DFT results

Q: What does r²SCAN+U shifted to the HSE06 gap give for Sr3CuMnO6 (#15)?
A: The n(0) is 2.01, the optical dielectric constant is 4.02, the index of refraction n for 589 nm light is 2.06, the long-wavelength birefringence is 0.122, the optical birefringence at 589 nm is 0.144 and the Abbe number is 26.

Q: What does DFT (r2SCAN) give for FePt3Cu (#15)?
A: The on-site magnetic moment m_Fe is 3.43 μ_B and the on-site magnetic moment m_Cu is 0.04 μ_B.

Q: What does DFT (r2SCAN) give for Sr3MgIrO6 (#167)?
A: The hydrostatic pressure coefficient of the energy gap is -8.7 meV/GPa, the computed band gap volume deformation potential is 1.04 eV, the computed hydrostatic deformation potential of the lowest direct gap (dE/d ln V) is 0.74 eV, the normalized volume derivative of the magnetic moment, (V/M)(dM/dV) is 0.08 and the bulk modulus is 119 GPa.

Q: What does DFT (r2SCAN) give for In3Sn4 (#139)?
A: The ρλ along the worst axis is 10.4 ×10⁻¹⁶ Ω m².

Task: estimate the DFT (r2SCAN) result for MnNiAs (P-62m).
Answer: total magnetic moment per atom 0.00 μB per atom

Q: What does DFT (r2SCAN) give for CuCrS2 (#160)?
A: The mean Bader charge on copper atoms is 0.56 e, the mean Bader charge on chromium atoms is 1.38 e and the mean Bader charge on sulfur atoms is -0.97 e.

Task: estimate the DFT (r2SCAN) result for WNi2Pt (Pnma).
Answer: principal EFG component Vzz at the W site 7.71 ×10²¹ V/m² and tungsten electric field gradient (EFG) asymmetry parameter 0.23

Q: What does r²SCAN+rVV10 give for LiAgIn2Te4 (#121)?
A: The m*_DOS (electrons) is 0.14 m0, the conduction band effective density of states Nc at 300 K is 1.3e+18 cm⁻³, the energy difference between the first and second conduction bands is 1.39 eV, the hole eff. mass is 0.55 m0, the hole density-of-states effective mass is 1.4 m0 and the hole effective density of states (Nv) at 300 K is 4e+19 cm⁻³.

Q: What does DFT (r2SCAN) give for ZnP2O6 (#9)?
A: The bulk modulus K is 35 GPa.

Task: estimate the hybrid DFT (HSE06) result for NaVF6 (#12).
Answer: computed bandgap 5.11 eV

Task: estimate the hybrid DFT (HSE06) result for SiO2 (#15).
Answer: computed bandgap 7.48 eV
In experiments on SiO2 (phase not stated), the band gap is 9.0 eV (300 K).

Task: estimate the r²SCAN+rVV10 result for Sr3GaO (#221).
Answer: bulk modulus K 45 GPa